DFT results

SnZnAu14 (P4/mmm, no. 123) by r2SCAN -> nearest neighbours (Au–Au) 2.87 Å, nearest neighbours (Au–Zn) 2.88 Å, nearest neighbours (Au–Sn) 2.93 Å
Pd3MoV (C2/m, no. 12) by r2SCAN -> nearest neighbours (Mo–Mo) 2.61 Å, nearest neighbours (Pd–Pd) 2.67 Å, nearest neighbours (Mo–Pd) 2.71 Å, nearest neighbours (V–Pd) 2.72 Å
NpRb2Br4F2 (C2/m, no. 12) by r2SCAN+rVV10 -> nearest neighbours (Np–F) 2.09 Å, nearest neighbours (Np–Br) 2.80 Å, nearest neighbours (Rb–F) 2.88 Å
CaLaZn10 (Pmmm) by r2SCAN -> nearest neighbours (Zn–Zn) 2.57 Å, nearest neighbours (Ca–Zn) 3.01 Å, nearest neighbours (La–Zn) 3.15 Å